Simulation summary

Crystal; Space group; Case; Method; Result
Mg3Sc2Fe; P4/mmm; -; DFT-r2SCAN; density of states within about 0.2 eV of the Fermi level 0.405 states/eV per atom
MgCd2Sn; P4/mmm; at the lattice parameters of MgAg2Sn; DFT-PBEsol; "density of states within about 0.2 eV of the Fermi level 0.335 states/eV per atom; mean Fermi velocity 12.47 10⁵ m/s; Drude plasma energy (mean over directions) 9.314 eV; Drude plasma energy (in the basal plane) 9.174 eV; Drude plasma energy (along c) 9.588 eV; resistivity times mean free path, ρλ (mean over directions) 8.106 10⁻¹⁶ Ω m²"
Sc4SnN2Se; P-6m2; at the lattice parameters of Sc4SnC2Se; DFT-r2SCAN; density of states within about 0.2 eV of the Fermi level 0.384 states/eV per atom
Nb2HfC3; Immm; at the lattice parameters of Nb2TiC3; DFT-PBEsol; "density of states within about 0.2 eV of the Fermi level 0.290 states/eV per atom; Drude plasma energy (mean over directions) 6.376 eV; resistivity times mean free path, ρλ (mean over directions) 9.355 10⁻¹⁶ Ω m²"
Sr2CdCu; R3m; -; vdW-DF3-opt1; "density of states within about 0.2 eV of the Fermi level 0.718 states/eV per atom; mean Fermi velocity 4.664 10⁵ m/s"
NbRh; P4/mmm; -; SCAN+rVV10; "density of states within about 0.2 eV of the Fermi level 0.761 states/eV per atom; mean Fermi velocity 6.441 10⁵ m/s"
V2TiSiC4; P3m1; uniaxial [0001] strain of +0.75%; DFT-r2SCAN; "density of states within about 0.2 eV of the Fermi level 0.475 states/eV per atom; energy relative to the unstrained cell 0.569 meV/atom; uniaxial stress, positive in tension 1.956 GPa"
TiNiGa; P-62m; ε_biax = -1% in the (10-10) plane; r2SCAN+SOC; "density of states within about 0.2 eV of the Fermi level 0.589 states/eV per atom; energy relative to the unstrained cell 2.326 meV/atom; mean in-plane stress, positive in tension -2.891 GPa"
V3Cu4; P6/mmm; -; DFT (LDA); density of states within about 0.2 eV of the Fermi level 0.628 states/eV per atom
ZnZrTa; Cmme; at the lattice parameters of MgZrTa; DFT-HSE06; density of states within about 0.2 eV of the Fermi level 0.878 states/eV per atom
CaAg2La; Fm-3m; on the lattice of CaMg2La; BLYP; "density of states within about 0.2 eV of the Fermi level 0.993 states/eV per atom; mean Fermi velocity 3.499 10⁵ m/s"
ZrNbV4; F-43m; +1% uniaxial strain along [111], other dimensions held; rVV10; density of states within about 0.2 eV of the Fermi level 1.836 states/eV per atom